Simulation summary

With r2SCAN meta-GGA, we obtain for an In atom (with a share of the trapped electrons; neighbours O at 2.07, 2.07 and 2.14 Å; nearest metal In at 2.66 Å; 2.84 Å from the defect) at an O vacancy holding one H (charge -1; as H on metal; the missing O was bonded to 1 In, 1 Ga and 1 Zn; nearest metals Zn at 1.5 Å, Ga at 2.0 Å, In at 2.8 Å, In at 3.2 Å and Ga at 3.3 Å) in amorphous InGaZnO4 cooled from the melt at 270 K/ps (remark: not checked against measurements; a learned potential made the glass; it may ionize in a larger cell; metals trap two of the electrons, and in HSE06 such forms are almost never as stable as charge +1; without the cell's charged background, about 0.2 eV higher per unit of positive charge; with the core hole its sign may differ) an initial-state ΔBE(In 1s) vs. the In mean in the defect-free film of -0.02 eV and an initial-state In 1s core-level binding energy shift relative to the same atom in the defect-free structure of 0.23 eV.